Crystal & Symmetry & System & lab value & Theory & Result \\
\hline
orthorhombic Sr2HfS4 (111) & No. 55 & - & - & r2SCAN+rVV10 & ionisation energy 4.7 eV \\
triclinic ZrTi2O6 & No. 1 & - & ZrTi2O6 (srilankite, Pbcn): density = 4.77 g/cm³ & r2SCAN+U & mass density 4.78 g cm⁻³; decomposition energy (negative if stable) 31 meV atom⁻¹ \\
tetragonal Cu2BeSiTe4 & No. 121 & - & - & r2SCAN meta-GGA & ΔHf -0.2 eV per atom \\
rhombohedral B6As (boron subarsenide) & No. 166 & - & - & an optimally tuned hybrid (PBE-based) & optimally tuned αSR 23.1 %; Wannier spread Ω of the orbital used for tuning 1.87 Å² \\
ZrTiC & C2/m & (100) surface & - & r2SCAN meta-GGA & surface energy σ 1.7 J/m2 \\
orthorhombic Ca2PbO4 (calcium plumbate) & No. 55 & - & - & r2SCAN+rVV10 & mass density 6.10 g cm⁻³; decomposition energy (negative if stable) -46 meV atom⁻¹; E_coh 5.11 eV per atom \\
WOsBe & Ima2 & - & - & r2SCAN, Reuss's bound at 300 K & Reuss bulk modulus KR at 300 K (r2SCAN) 307.3 GPa \\
Ni5GaAs & P4/mmm & - & - & r2SCAN meta-GGA & bulk modulus B 190 GPa \\
rhombohedral ZrP2Se6 & No. 146 & - & - & r2SCAN meta-GGA & ΔHf -0.6 eV per atom \\
orthorhombic Ni4Ta2O9 & No. 60 & - & - & r2SCAN meta-GGA & bulk modulus B 186 GPa \\
CdI2-type magnesium iodide (0001) & - & - & - & r2SCAN+rVV10 & ionisation energy 6.7 eV \\
monoclinic SrPr2Si2S8 & No. 9 & - & - & r2SCAN meta-GGA & G-modulus 17 GPa; Young's modulus (Y) 44 GPa \\